DFT results

formula  symmetry  system  theory  bulk modulus K [GPa]
Pd5Cu  P4/mmm, no. 123  -  r2SCAN meta-GGA  183
MgHgPb2As4  I-4, no. 82  on the lattice of MgHgSn2As4  MACE-MPA-0 (machine-learned potential)  57
CoNi2Hg  P4/mmm  -  PET-OMat-S (machine-learned potential)  144
Ca2ZnO3  P-3m1, no. 164  -  SevenNet-0+D3(BJ) (machine-learned potential)  126
Cs2YScO4  P-3m1  -  HSE06 hybrid DFT  92
NiCo3B2  Fmm2, no. 42  -  PET-OMat-S (machine-learned potential)  260
Lu3TiO  Pm-3m, no. 221  -  SevenNet-0 (machine-learned potential)  77
PdAgZnCd  F-43m  -  r2SCAN meta-GGA  118